When an isolated pair of neutral O and As atoms (lowest electronic state found, relative to the separate atoms) is calculated with scalar-relativistic LDA (remark: not checked against measurements), the interaction energy (1 Å apart) is 30.87 eV, the interaction energy (1.1 Å apart) is 13.60 eV, the interaction energy (1.2 Å apart) is 3.601 eV, the interaction energy (1.3 Å apart) is -1.985 eV and the interaction energy (1.4 Å apart) is -4.917 eV.

When initially unpassivated NiAl(110) with sulfur adsorbed to an areal density of 17.3 atoms/nm² (surface area of 0.92 nm² per cell) is calculated with r2SCAN+rVV10 (remark: a rebuilt layer, which a real surface needn't reach; r2SCAN+rVV10's magnetism here may be an artefact), the mean Bader charge before the modification (surface Al bonded to 1 S of the added atoms) is 1.88 e, the mean Bader charge after the modification (surface Al bonded to 1 S of the added atoms) is 1.92 e, the mean length of the intact back bonds to Ni before the modification (surface Al bonded to 1 S of the added atoms) is 2.475 Å and the mean length of the intact back bonds to Ni after the modification (surface Al bonded to 1 S of the added atoms) is 2.509 Å.

When Hf_Se defect in a free-standing 1T-HfSe2 monolayer is calculated with r2SCAN+rVV10 (remark: depends on the cell's size; the same atoms are lower as another defect; not checked against measurements), the formation energy when neutral (from hcp Hf and solid Se) is 5.36 eV, the formation energy when neutral (Hf-rich) is 3.16 eV and the formation energy when neutral (Se-rich) is 9.76 eV.

When an inhibitor layer of (diethylamino)trimethylsilane (bound by SiMe3(NEt2) → SiC7H18N* + ½ H2) on Cu (111), bare (A = 1.48 nm² per cell) is calculated with optB88-vdW//r2SCAN+rVV10 (remark: r2SCAN+rVV10 missed its lab check on layers' densities and losses; the full layer is unfavourable at 200 °C and 100 Pa; this layer may not form), the saturation coverage (until sites run out or further molecules gain over 0.5 eV less than the first) is 2.0 molecules per nm².

We ran RPBE//rev-vdW-DF2 on the reaction SiHF2* → SiF2* + H* on Si-terminated tetragonal MoSi2(112) (remark: not checked against measurements) and found that its reaction energy (each species adsorbed separately) is -0.01 eV.

We ran RPBE on Ir (space group Fm-3m) ([100] tensile test at a constant confining pressure of 4 GPa, other stresses relaxed, stress and strain measured from the hydrostatically compressed state) (remark: not checked against measurements; in r2SCAN an instability sets in before the peak) and found that its ideal tensile strength (first peak of the true stress) is 48.2 GPa and its engineering tensile strain at the peak stress is 25 %.

When a C atom (in C4F6, which has no bond to the surface; bonded to 2 F and 2 C; one of 2 alike) of reacted octafluorocyclobutane (split into C4F6 (with no bond to the surface) and 2 × F (on Si)) on bare Si(100), with buckled dimers (p(2×2)) (coverage 0.85 per nm²) is calculated with r2SCAN ΔSCF on r2SCAN+rVV10 geometries (remark: not checked against measurements; other products may be lower), the core-level C 1s binding-energy shift (relative to C bonded to 2 F and 2 C in gaseous C4F8) is -1.20 eV, the initial-state part of the C 1s shift (relative to C bonded to 2 F and 2 C in gaseous C4F8) is -0.04 eV and the final-state (screening) part of the C 1s shift (relative to C bonded to 2 F and 2 C in gaseous C4F8) is -1.16 eV.

We ran DFT (PBEsol) on Y3Pd2Si3 (space group Cmcm) (r2SCAN-relaxed structure, a < b < c) and found that its mean Fermi velocity is 4.04 ×10⁵ m/s.

We ran rev-vdW-DF2 on SiBr4 on the TiN(111) surface passivated by a complete layer of NH where the next N layer would be (molecular adsorbate, areal density 1.08 nm⁻²) (remark: not checked against measurements; an idealized termination) and found that its adsorption energy (negative if bound) is -0.46 eV.

When an O atom (neighbours Ga at 1.83 Å (which has 5 O), In at 2.05 Å (5 O), In at 2.12 Å (5 O)) in amorphous InGaO_x (In/Ga = 1/1) (quenched structure 4, no defects) is calculated with r2SCAN ΔSCF (remark: not checked against measurements; a learned potential made the glass), the core-level O 1s binding-energy shift (relative to its element's mean in the defect-free film) is -0.32 eV.

We ran r2SCAN+rVV10 on the (110)-oriented 180° domain wall in tetragonal KNbO3 (ε_xx = ε_yy = -3%, polar axis along z) (remark: this method missed its lab check) and found that its wall width 2ξ of a tanh profile is 2.9 Å.

When Al-site As (As_Al) in alpha-AlF3 (space group R-3c) is calculated with HSE06 hybrid DFT (remark: a charge may not be stable; the host's gap may be too narrow), the transition level above valence band (0/-1) is 8.71 eV, the transition level below conduction band (0/-1) is 1.82 eV, the transition level above valence band (-1/-2) is 8.94 eV and the transition level below conduction band (-1/-2) is 1.60 eV.